Simulation summary

indium zinc oxide (amorphous, 1 In per 1 Zn), O atom (neighbours Zn at 1.97 Å (which has 4 O), In at 2.17 Å (6 O), In at 2.17 Å (6 O), In at 2.22 Å (5 O)), sample 3, generated by quenching, no defect introduced, smeared by 1 eV, energy axis anchored to the peak position measured for ZnO; LAK with a full core hole on r²SCAN geometries (remark: such values missed their lab check; a learned potential made the glass); O K-edge XANES onset energy at σ = 0.25 Mb: 531.76 eV; E_centroid (O K-edge XAS, 528–548 eV): 538.48 eV; O K-edge NEXAFS peak position (1st of 2): 533.9 eV; energy position of oxygen K-edge XANES peak 2 of 2: 539.0 eV
amorphous In-Ga-Zn-O (In:Ga:Zn = 1:3:2), O atom (neighbours Ga at 1.91 Å (which has 5 O), Zn at 1.94 Å (4 O), Zn at 2.07 Å (4 O), Zn at 2.22 Å (4 O); 3.93 Å from the defect) at an O vacancy (charge 0; the missing O was bonded to 3 In and 1 Ga; nearest metals Ga at 1.7 Å, In at 2.2 Å, In at 2.5 Å, In at 2.6 Å and Zn at 3.1 Å), 1 eV broadening applied, energy calibrant: measured ZnO peak; r²SCAN with a full core hole (remark: such values missed their lab check; a learned potential made the glass); O K-edge XANES onset energy at σ = 0.25 Mb: 532.39 eV; E_centroid (O K-edge XAS, 528–548 eV): 538.56 eV; O K-edge NEXAFS peak position (1st of 3): 534.6 eV; energy position of oxygen K-edge XANES peak 2 of 3: 544.1 eV; O K-edge absorption peak energy (3rd of 3 peaks): 546.7 eV
indium gallium oxide (amorphous, 1 In per 1 Ga), O atom (neighbours Ga at 1.81 Å (which has 4 O), In at 2.12 Å (5 O), In at 2.12 Å (6 O)), defect-free cell from quench 2, reconstructed into a lower-energy geometry, 1 eV spectral smearing, energy scale anchored to the experimental peak of ZnO; r²SCAN with a full core hole (remark: such values missed their lab check; a learned potential made the glass); O K-edge XANES onset energy at σ = 0.25 Mb: 531.98 eV; E_centroid (O K-edge XAS, 528–548 eV): 538.74 eV; O K-edge NEXAFS peak position (1st of 4): 533.8 eV; energy position of oxygen K-edge XANES peak 2 of 4: 537.3 eV; O K-edge absorption peak energy (3rd of 4 peaks): 543.2 eV; O K-edge XAS peak position (4th of 4 peaks): 547.2 eV
amorphous In-Ga-Zn-O (In:Ga:Zn = 1:1:2), O atom (neighbours Ga at 1.88 Å (which has 4 O), In at 2.06 Å (5 O), In at 2.19 Å (6 O)), sample 2, generated by quenching, no defect introduced, smeared by 1 eV, energy axis anchored to the peak position measured for ZnO; r²SCAN with a full core hole (remark: such values missed their lab check; a learned potential made the glass); O K-edge XANES onset energy at σ = 0.25 Mb: 531.99 eV; E_centroid (O K-edge XAS, 528–548 eV): 538.09 eV; O K-edge NEXAFS peak position (1st of 2): 534.0 eV; energy position of oxygen K-edge XANES peak 2 of 2: 537.0 eV
InGaZnO4 in a low-density amorphous state at 5.24 g/cm³, O atom (neighbours Ga at 2.02 Å (which has 5 O), Ga at 2.08 Å (4 O), In at 2.14 Å (4 O), In at 2.24 Å (5 O)), sample 3, generated by quenching, no defect introduced, smeared by 1 eV, energy axis anchored to the peak position measured for ZnO; r²SCAN with a full core hole (remark: such values missed their lab check; a learned potential made the glass); O K-edge XANES onset energy at σ = 0.25 Mb: 531.31 eV; E_centroid (O K-edge XAS, 528–548 eV): 538.30 eV; O K-edge NEXAFS peak position (1st of 3): 536.1 eV; energy position of oxygen K-edge XANES peak 2 of 3: 538.3 eV; O K-edge absorption peak energy (3rd of 3 peaks): 541.3 eV
amorphous In-Ga-Zn-O (In:Ga:Zn = 5:1:6), O atom (neighbours Ga at 1.91 Å (which has 5 O), Zn at 1.94 Å (4 O), In at 2.08 Å (5 O)), sample 2, generated by quenching, no defect introduced, smeared by 1 eV, energy axis anchored to the peak position measured for ZnO; r²SCAN with half a core hole (remark: such values missed their lab check; a learned potential made the glass); O K-edge XANES onset energy at σ = 0.25 Mb: 531.02 eV; E_centroid (O K-edge XAS, 528–548 eV): 538.77 eV; O K-edge NEXAFS peak position (1st of 3): 534.3 eV; energy position of oxygen K-edge XANES peak 2 of 3: 538.7 eV; O K-edge absorption peak energy (3rd of 3 peaks): 545.8 eV
indium zinc oxide (amorphous, 1 In per 3 Zn), O atom (of a hydroxyl; neighbours Zn at 1.96 Å (which has 4 O), Zn at 2.10 Å (5 O), Zn at 2.13 Å (4 O); H at 0.981 Å; 0.98 Å from the defect) at interstitial H (charge +1; as a hydroxyl; nearest metals Zn at 2.5 Å, Zn at 2.5 Å, Zn at 2.6 Å, Zn at 2.6 Å and Zn at 2.6 Å), 1 eV broadening applied, energy calibrant: measured ZnO peak; r²SCAN with half a core hole (remark: such values missed their lab check; a learned potential made the glass; includes a lasting rearrangement of the glass); O K-edge XANES onset energy at σ = 0.25 Mb: 533.81 eV; E_centroid (O K-edge XAS, 528–548 eV): 540.08 eV; O K-edge NEXAFS peak position (1st of 2): 535.9 eV; energy position of oxygen K-edge XANES peak 2 of 2: 539.7 eV
amorphous In-Ga-Zn oxide (In:Ga:Zn = 1:3:6), O atom (neighbours Zn at 1.90 Å (which has 3 O), Zn at 1.96 Å (4 O), Zn at 1.97 Å (4 O), Zn at 2.00 Å (4 O); 2.68 Å from the defect) at an O vacancy (charge +2; the missing O was bonded to 1 In and 2 Zn; nearest metals In at 2.1 Å, Zn at 2.3 Å, Zn at 3.0 Å, Ga at 3.3 Å and Zn at 3.4 Å), 1 eV broadening, energy scale calibrated to ZnO's measured peak; LAK with a full core hole on r²SCAN geometries (remark: such values missed their lab check; a learned potential made the glass); O K-edge XANES onset energy at σ = 0.25 Mb: 532.05 eV; E_centroid (O K-edge XAS, 528–548 eV): 538.61 eV; O K-edge NEXAFS peak position (1st of 3): 534.6 eV; energy position of oxygen K-edge XANES peak 2 of 3: 536.4 eV; O K-edge absorption peak energy (3rd of 3 peaks): 547.1 eV